r2SCAN meta-GGA gives SnHfO2S (P4/mmm, tetragonal) (2 GPa) a hole effective mass (harmonic mean over directions) of 0.127 m_e.
DFT-LDA gives LuTaO4 (P-4m2, tetragonal) a hole effective mass (harmonic mean over directions) of 1.275 m_e.
PBE+D3(BJ) gives B2NP (Pmm2, orthorhombic) (0.5 GPa) a hole effective mass (harmonic mean over directions) of 0.478 m_e.
DFT (PBEsol) gives InGa2P3 (Cm) (+2.25% uniaxial strain along [100]) a hole effective mass (harmonic mean over directions) of 0.224 m_e, an E(ε) − E(0) of 3.682 meV atom⁻¹ and a longitudinal stress in uniaxial tension (+) or compression (−) of 2.482 GPa.
PBE+D3 gives SiO2 (Cc, monoclinic) (remark: doubtful) a hole effective mass (harmonic mean over directions) of 2.977 m_e.
DFT (PBEsol) gives SrPbZrTiO6 (I-4) (remark: doubtful) a hole effective mass (harmonic mean over directions) of 1.143 m_e.
DFT (PBEsol) gives ZrGeSi2O8 (C2) (-4.5% biaxial strain in the (100) plane, other dimensions held) (remark: doubtful) a hole effective mass (harmonic mean over directions) of 3.105 m_e.
DFT (PBE) gives HfZrTiO6 (P3m1, trigonal) a hole effective mass (harmonic mean over directions) of 0.708 m_e.
r2SCAN meta-GGA predicts that SnSiGe2 (I-42d, tetragonal) has a hole effective mass (harmonic mean over directions) of 0.097 m_e.
DFT (PBE) gives InAlZnO4 (R3m, rhombohedral) (+2% biaxial strain parallel to (0001), zero out-of-plane strain) (remark: doubtful) a hole effective mass (harmonic mean over directions) of 2.041 m_e.
DFT (PBEsol) predicts that Cd3SeTe2 (Imm2, orthorhombic) ([010], [100] shear strain component = +3.6%) has a hole effective mass (harmonic mean over directions) of 0.127 m_e, an E(ε) − E(0) of 1.135 meV atom⁻¹ and a shearing stress of 0.321 GPa.
DFT-LDA predicts that Ge7Si3 (R3m, rhombohedral) (0.5 GPa) has a hole effective mass (harmonic mean over directions) of 0.119 m_e.
DFT (PBEsol) gives Bi2PbTiO6 (Pmm2, orthorhombic) (remark: doubtful) a hole effective mass (harmonic mean over directions) of 1.093 m_e.
PBE+D3(BJ) predicts that 2H-PbI2 (P-3m1, trigonal) (biaxial ε∥ = -3.6%, (0001) plane) has a hole effective mass (harmonic mean over directions) of 0.615 m_e, an E(ε) − E(0) of 9.663 meV atom⁻¹ and an average in-plane normal stress (+ tensile, − compressive) of -1.072 GPa.
LAK gives Ru4Ge3Si (R3) (remark: doubtful: the gap is so narrow that the bands may be inverted) a hole effective mass (harmonic mean over directions) of 1.197 m_e.
DFT (PBEsol) gives SnSiO4 (P2, monoclinic) (biaxial ε∥ = -1.2%, (100) plane) (remark: doubtful) a hole effective mass (harmonic mean over directions) of 6.099 m_e.
PBE+D3(BJ) predicts that Ga3AlO6 (Cm, monoclinic) has a hole effective mass (harmonic mean over directions) of 3.419 m_e.
TASK gives GaAlO3 (R3m, rhombohedral) (+1.6% biaxial strain parallel to (11-20), zero out-of-plane strain) a hole effective mass (harmonic mean over directions) of 0.917 m_e.
DFT (PBEsol) gives In5ScN6 (P31m, trigonal) (remark: doubtful) a hole effective mass (harmonic mean over directions) of 0.357 m_e.
PW91+U predicts that MgZnSn2O6 (R3, rhombohedral) (remark: doubtful) has a hole effective mass (harmonic mean over directions) of 2.771 m_e.
DFT (PBEsol) gives Mg5ZnO6 (P31m) (+2% biaxial strain in the (10-10) plane) (remark: doubtful) a hole effective mass (harmonic mean over directions) of 1.408 m_e.
r2SCAN meta-GGA gives Cu2S (Pn-3m) a hole effective mass (harmonic mean over directions) of 0.564 m_e, a Hill-averaged shear modulus GH of 1.80 GPa, a Hill Young's modulus EH of 5.35 GPa, an elastic tensor component C11 of 73.80 GPa and an elastic tensor component C12 of 70.29 GPa. In experiments on Cu2S (α, orthorhombic), the hole mass is 1.8 m_e.
DFT (PBE) gives Hf2SiN4 (I-42d) (+2.4% biaxial strain in the (001) plane, other dimensions held) a hole effective mass (harmonic mean over directions) of 0.986 m_e, an E(ε) − E(0) of 18.49 meV atom⁻¹ and an average in-plane normal stress (+ tensile, − compressive) of 9.667 GPa.
WC predicts that AgLi7O4 (P2/m, monoclinic) has a hole effective mass (harmonic mean over directions) of 2.268 m_e.
DFT (PBEsol) gives Zr3Si3N8 (C2, monoclinic) (remark: doubtful) a hole effective mass (harmonic mean over directions) of 1.440 m_e.
DFT (PBEsol) gives ScAlN2 (P3m1) (at 10 GPa) a hole effective mass (harmonic mean over directions) of 0.393 m_e.
DFT (PBE) predicts that InGaPAs (I212121, orthorhombic) (-0.5% strain applied along the [010] axis) (remark: doubtful: the gap is so narrow that the bands may be inverted) has a hole effective mass (harmonic mean over directions) of 0.051 m_e.
DFT-LDA predicts that Pb2TiSiO6 (Fm-3m) has a hole effective mass (harmonic mean over directions) of 0.429 m_e.
DFT (PBEsol) predicts that La2ScAlO6 (I4/m, tetragonal) (+2% strain applied along the [100] axis) has a hole effective mass (harmonic mean over directions) of 1.035 m_e, an E(ε) − E(0) of 3.289 meV atom⁻¹ and a longitudinal stress in uniaxial tension (+) or compression (−) of 4.614 GPa.
PW91 gives LuGaO3 (I4/mcm) a hole effective mass (harmonic mean over directions) of 1.911 m_e.
PBE+D3(BJ) predicts that NbS2Cl2 (C2/m, monoclinic) (-1.6% strain applied along the [100] axis) (remark: doubtful) has a hole effective mass (harmonic mean over directions) of 2.222 m_e.
optB88-vdW gives HfTiO4 (Pmmn, orthorhombic) a hole effective mass (harmonic mean over directions) of 1.179 m_e.